Calculated properties

Within HSE06 hybrid DFT, a rhodium-on-platinum substitution in PtSe₂ (R-3m) (1 out of 8) (remark: doubtful: it includes the strain energy of another functional's geometry) is found to have a substitution energy of -0.12 eV.
Within GGA-PBEsol, Sr substituting for La in CsRbLa2O4 (P-6m2) (1 in 8) is found to have a substitution energy of 3.59 eV.
Within r2SCAN+SOC, Al substituting for In (next to 4 S) in In6Se3S5 (R3m) (1 in 12) (remark: doubtful: it includes the strain energy of another functional's geometry) is found to have a substitution energy of -0.92 eV.
Within r2SCAN meta-GGA, a cadmium-on-copper substitution in CuHgF₅ (C2/m) (1 out of 4) is found to have a substitution energy of -0.54 eV.
Within GGA-PBEsol, Cr substituting for Al in A15 Nb3Al (Pm-3n) (1 in 16) is found to have a substitution energy of 0.63 eV.
A manganese-on-titanium substitution in TiS (P-6m2) (1 out of 18) was studied in HSE06 hybrid DFT (remark: doubtful: it includes the strain energy of another functional's geometry), where its substitution energy equals 2.22 eV.
S substituting for Cl in Ba3SiCl2 (Immm) (1 in 10) was studied in r2SCAN meta-GGA, where its substitution energy equals 0.12 eV.
Sn substituting for Ga (next to 1 As and 3 P) in InGa3P3As (Amm2) (1 in 12) was studied in PBEsol+D3(BJ) (remark: doubtful: it includes the strain energy of another functional's geometry), where its substitution energy equals 1.37 eV.
Within GAM, a selenium-on-tellurium substitution (site 2 of 2) in Y₃SnTe₂ (C2/c) (1 out of 12) (remark: doubtful: it includes the strain energy of another functional's geometry) is found to have a substitution energy of -0.68 eV.
Within PET-MAD-S 1.6 (machine-learned potential), a copper-on-aluminum substitution in purple gold (AuAl₂) (1 out of 32) is found to have a substitution energy of 1.09 eV.
Within SG4, a selenium-on-boron substitution in YB₆ (Pm-3m) (1 out of 24) (remark: doubtful: it includes the strain energy of another functional's geometry) is found to have a substitution energy of 3.65 eV.
Within r2SCAN meta-GGA, a hafnium-on-yttrium substitution (10-fold site) in Y₃Pd₂ (R-3) (1 out of 18) is found to have a substitution energy of 0.75 eV.